## low quartz (SiO$_{2}$), boron-on-silicon substitution complexed with copper at an interstitial site, q = -1, S = 1/2, approximately C2 symmetry
HSE results
remark: this charge is never the stable one
total spin population on the B atoms: 0.00 electrons
total spin population on the Cu atoms: 0.33 electrons
total spin population on the O atoms: 0.43 electrons
total spin population on the Si atoms: 0.23 electrons

## the gas-phase dissociative electron attachment e⁻ + InH2(iPr) → InH(iPr)⁻ + H
ωB97M-V//ωB97X-D3(BJ) results
remark: not checked against measurements
minimum energy thermochemically required for the reaction at 0 K: 1.66 eV

## bond scission of adsorbed Ta(CH$_{3}$)Cl that gives TaCl* and CH$_{3}$* on the Al-terminated (110) surface of Al$_{3}$Ta
rev-vdW-DF2 results
remark: this method puts whole depositions too far uphill
surface reaction energy ΔE, each adsorbate in its own cell: 0.38 eV

## the aqueous conversion of [Ni(C4H5NO4)(H2O)3] (octahedral, triplet, ligand bound by 1 amine N and 2 carboxyl O) to [Ni(C4H5NO4)(H2O)4] (octahedral, triplet, ligand bound by 1 amine N and 1 carboxyl O), balanced by liquid water; ligand, in any protonation state: L-aspartate
ωB97M-V/SMD//B3LYP-D4 with no outer waters results
remark: not checked against measurements
standard-state Gibbs free energy change (25 °C): 25.0 kJ/mol

## 4H-SiC, boron-on-carbon substitution complexed with fluorine at an interstitial site, lowest-energy configuration for each charge state
DD-r²SCAN results
remark: not checked against measurements
charge-state +1 relaxation volume, Fermi level pinned to the valence band edge: 13.5 Å³
relaxation volume for q = +1, E$_{F}$ at the CBM: 13.9 Å³
dE_f/dε_∥ ((001) biaxial strain, tension positive, charge state +1, E$_{F}$ = E$_{VBM}$): -237 meV/%
strain derivative of the defect formation energy for uniaxial stress along [100] (tensile strain positive), charge state +1, E$_{F}$ at the VBM, minimum over defect orientations: -130 meV/%
max. dE_f/dε over orientations (uniaxial stress ∥ [100], tensile ε > 0, q = +1, E$_{F}$ = E$_{VBM}$): -77 meV/%

## amorphous-phase HfO$_{2}$, θ(F) = 6.7 nm⁻², reaction HfI* + F* + HI(g) → HfI2* + HF(g) at a top Hf atom (originally bonded to 5 F and 1 O), surface unit cell of 1.19 nm²
r²SCAN+rVV10 results
remark: not checked against measurements; a state may be metastable; one patch of a glass that a learned potential made; the surface is metastable, as it has a lower form
reaction energy for uptake of the ligand: 0.45 eV

## gaseous InCl3(PMe3), name: trichloro(trimethylphosphine)indium
ωB97M-V//ωB97X-D3(BJ) results
Cl 3p contribution to the orbital from which the electron is removed in vertical ionisation: 45 %
P 3p contribution to the orbital from which the electron is removed in vertical ionisation: 33 %
C 2p contribution to the orbital from which the electron is removed in vertical ionisation: 7 %
H 1s contribution to the orbital from which the electron is removed in vertical ionisation: 6 %
P 3s contribution to the orbital from which the electron is removed in vertical ionisation: 5 %
RMS radius of the vertically ionized orbital: 2.5 Å

## isolated neutral S–Ba diatomic system, spin-polarized (unrestricted), lowest state found
scalar-relativistic ωB97M-V results
remark: unlike r2SCAN's
net number of unpaired electrons at 1.3 Å: 0.00

## reaction Ta(N(CH3)2)4* → Ta(N(CH3)2)3* + N(CH3)2* on N-terminated ε-TaN(10-11)
RPBE//rev-vdW-DF2 results
remark: the top lies below the separated reactants or products
forward activation barrier from the adsorbed reactant: -0.03 eV

## non-crystalline In–Ga–Zn oxide with [In]:[Ga]:[Zn] = 1:3:6, O atom (bonded to 1 In and 2 Zn; 2.55 Å from the defect) at interstitial H (charge -1; as H on metal; nearest metals Zn at 1.6 Å, Zn at 1.6 Å, In at 2.7 Å, Zn at 3.1 Å and Zn at 3.2 Å)
LAK on r²SCAN geometries results
remark: such values missed their lab check; a learned potential made the glass; usually not the lowest form at this charge; includes a lasting rearrangement of the glass
C_Q (e²qQ/h) of ¹⁷O: 3.69 MHz

## diamond cubic Si, substitutional iridium impurity, lowest-energy configuration for each charge state
DD-r²SCAN results
charge-state +1 relaxation volume, Fermi level pinned to the valence band edge: -2.5 Å³
relaxation volume for q = +1, E$_{F}$ at the CBM: -5.2 Å³
dE_f/dε_∥ ((001) biaxial strain, tension positive, charge state +1, E$_{F}$ = E$_{VBM}$): 20 meV/%
strain coefficient of the formation energy for uniaxial stress along [110], tension positive, charge state q = +1, E$_{F}$ = VBM: 9 meV/%

## Mo5Si3 [I4/mcm], interstitial Cl
r²SCAN results
remark: not checked against measurements; a host atom left its site as it relaxed
formation energy relative to the most stable Cl site in the extreme Mo-rich limit, where a native defect has zero formation energy: 3.64 eV
formation energy relative to the most stable Cl site in the extreme Si-rich limit, where a native defect has zero formation energy: 3.50 eV
ΔE$_{f}$ relative to the most stable Cl site (midpoint chemical potentials): 2.97 eV

## amorphous Ta$_{2}$O$_{5}$ film surface with an areal OH density of 4.7/nm², reaction O-H* + Hf(NMe2)4 → O-Hf(NMe2)3* + HNMe2 (Hf(NMe2)4 = tetrakis(dimethylamido)hafnium) at a full inhibitor layer of (dimethylamino)trimethylsilane (bound by SiMe3(NMe2) + H* → SiC3H9* + C2H7N; 3.9 per nm²), less one molecule per cell,, 1.27 nm² surface unit cell
optB88-vdW//r²SCAN+rVV10 results
remark: not checked against measurements; an unconfirmed saddle; one patch of a glass that a learned potential made; the slab has a lower form
saddle-point energy relative to the isolated reactants: -0.71 eV
ΔE‡ (from the adsorbed state): 0.17 eV

## amorphous InGaZnO$_{4}$, Zn atom (bonded to 4 O; 3.49 Å from the defect) at interstitial H (charge -1; as H on metal; nearest metals Zn at 1.8 Å, Ga at 1.8 Å, In at 2.1 Å, In at 2.7 Å and Zn at 3.1 Å)
HSE06 on r²SCAN geometries results
remark: such values missed their lab check; a learned potential made the glass; usually not the lowest form at this charge
⁶⁷Zn quadrupole coupling constant (C_Q): 21.7 MHz

## non-crystalline In–Ga–Zn oxide with [In]:[Ga]:[Zn] = 1:1:4, O atom (neighbours Ga at 1.90 Å (which has 4 O), Zn at 1.94 Å (4 O), Zn at 1.98 Å (3 O), Zn at 2.06 Å (4 O); 3.45 Å from the defect) at an O vacancy (charge 0; the missing O was bonded to 4 Zn; nearest metals Zn at 1.5 Å, Zn at 1.8 Å, Zn at 1.9 Å, Zn at 2.8 Å and Zn at 3.3 Å)
LAK ΔSCF on r²SCAN geometries results
remark: not checked against measurements; a learned potential made the glass
O 1s core-level binding energy shift relative to the O average in the defect-free film: 0.25 eV

## wurtzite AlN [P63mc], interstitial C, charge 0, Cs symmetry, local vibrational mode: the only one, mainly a stretch of N-C
HSE06 at r²SCAN's lattice results
remark: the ground state's spin is unsure
harmonic frequency: 1584 cm^-1

## clean molybdenum (110) versus OH-terminated amorphous Al$_{2}$O$_{3}$ (7.2 OH/nm²), initial uptake of trimethylgallium after the inhibitor aniline (100 Pa; a layer with a one-molecule gap in each cell wherever it stays), p$_{precursor}$ = 10 Pa
transition-state theory on optB88-vdW//r²SCAN+rVV10 (no better than guessing on published processes) results
remark: r2SCAN+rVV10 missed its lab check on sticking probabilities; first steps on ideal surfaces, not a film's selectivity; one patch of a glass that a learned potential made; the slab has a lower form; this approach missed its lab check on selectivity; uptake on Mo(110) may be too high
log10 of the ratio of the uptake rate on Mo(110) to that on Al$_{2}$O$_{3}$ at 150 °C: 0.0

## amorphous In$_{2}$O$_{3}$, H atom (neighbours In at 1.84 Å (which has 6 O), In at 2.02 Å (6 O), In at 2.18 Å (5 O); nearest O at 2.36 and 2.38 Å) at interstitial H (charge -1; as H on metal; nearest metals In at 1.8 Å, In at 2.0 Å, In at 2.2 Å, In at 3.0 Å and In at 3.4 Å)
LAK on r²SCAN geometries results
remark: such values missed their lab check, which had only other elements; a learned potential made the glass; usually not the lowest form at this charge; includes a lasting rearrangement of the glass
²H quadrupole coupling constant C_Q: 0.048 MHz
electric field gradient asymmetry parameter: 0.82

## CNC(CH₃)(O)NC* → CNC(CH₃)NC* + O* on Rh(111)
harmonic transition-state theory on r²SCAN+rVV10//rev-vdW-DF2 results
remark: the same calculation in rev-vdW-DF2 missed its lab check on barriers; the slab's lower magnetic state isn't used
base-10 logarithm of the forward reaction rate constant in s⁻¹ at 200 °C: 11.6
base-10 logarithm of the forward reaction rate constant in s⁻¹ at 300 °C: 11.9
base-10 logarithm of the forward reaction rate constant in s⁻¹ at 400 °C: 12.1
common logarithm of the rate constant of the back reaction in s⁻¹ per site, at 300 °C and unit coverages: -1.5

## wurtzite BeO, germanium-on-beryllium substitution
r²SCAN results
germanium Bader net charge at a total defect charge of +2: 2.47 e
germanium Bader net charge at a total defect charge of +1: 1.85 e
germanium Bader net charge at a total defect charge of 0: 1.32 e
germanium Bader net charge at a total defect charge of -1: 0.71 e
germanium Bader net charge at a total defect charge of -2: 0.02 e
germanium Bader net charge at a total defect charge of -3: -0.63 e

## N on O's site in amorphous In-Ga-Zn oxide (In:Ga:Zn = 1:1:2), at an O site originally bonded to Ga at 1.86 Å, Ga at 1.88 Å, Zn at 1.99 Å, Fermi level at the conduction band minimum, against ½N2 and ½O2
r²SCAN results
remark: a learned potential made the glass; not checked against measurements, and a related check on crystals missed; one site in one model
E$_{f}$ (q = -1): 3.88 eV

## isolated neutral Sr–Xe diatomic system, lowest electronic state found, classical scattering, repulsive part of the potential, vs. center-of-mass energy
scalar-relativistic LDA results
remark: not checked against measurements
momentum transfer cross-section σ$_{mt}$ at a collision energy of 100 eV: 6.11 Å²
momentum transfer cross-section σ$_{mt}$ at a collision energy of 300 eV: 3.60 Å²
momentum transfer cross-section σ$_{mt}$ at a collision energy of 1000 eV: 1.90 Å²
momentum transfer cross-section σ$_{mt}$ at a collision energy of 3000 eV: 1.00 Å²

## Al$_{3}$Ni$_{5}$ [Cmmm], cell chosen so that a < b
r²SCAN results
remark: not checked against measurements
electron-phonon mass enhancement parameter λ: 0.190
λ$_{tr}$ (∥ a): 0.215
b-axis transport EPC constant: 0.209
transport electron-phonon coupling strength λ$_{tr}$ for current along c: 0.193
logarithmic average phonon frequency ω$_{log}$: 21.2 meV

## Lu-doped wurtzite Al$_{0.67}$Sc$_{0.33}$N with Lu on 16.7% of cation sites, zero pressure, one Al$_{24}$Sc$_{16}$Lu$_{8}$N$_{48}$ SQS, single-domain state
r²SCAN results
remark: not checked against measurements
piezoelectric stress coefficient e$_{33}$: 2.99 C/m2
piezoelectric stress coefficient e$_{31}$: -0.80 C/m2
piezoelectric stress coefficient e$_{15}$: -0.18 C/m2
e$_{31}$,eff of a substrate-clamped thin film: -3.29 C/m2